First-principles data

At the r²SCAN level, the (11-20) face of MoP (molybdenum phosphide) (space group #187) (WC-type structure, 16.2 Å slab, cut between atomic planes 1.62 Å apart, with Mo and P outermost on both sides, reconstructed in a cell of 3.18 × 11.21 Å, on one of the slab's two faces, for the Mo atom 1.12 Å below the outermost atom) (remark: r2SCAN probably overstates the clean faces' magnetism; may depend on the slab's thickness) shows a Bader charge of 0.70 e, a shortest Mo-P distance (the lower of its 2 distinct values) of 2.407 Å and a shortest Mo-P distance (the higher of its 2 distinct values) of 2.41 Å.